With r2SCAN, we obtain for Al₂RhCo (P4/mmm, tetragonal) a maximum local spin magnetic moment μ_spin within a sphere of 1.01 μ_B.
With r2SCAN, we obtain for Pt₆RhSb (P4/mmm, tetragonal) a maximum local spin magnetic moment μ_spin within a sphere of 1.19 μ_B.
With r2SCAN, we obtain for GaMn₃C₂ (P6₃/mmc, hexagonal) a maximum local spin magnetic moment μ_spin within a sphere of 2.47 μ_B, a mean spin splitting ⟨ΔEs⟩ of the filled bands (topmost 1 eV) of 0.023 eV, an average spin splitting in the lowest 1 eV of unoccupied states of 0.021 eV, a maximal spin polarization P of the charge current of 0.0 % and a total energy of the lowest non-AM ordering minus that of the lowest AM ordering of 8.2 meV per magnetic atom.
With r2SCAN+U+rVV10, we obtain for MnHgKCl₅ (C2/c, monoclinic) a maximum local spin magnetic moment μ_spin within a sphere of 4.32 μ_B.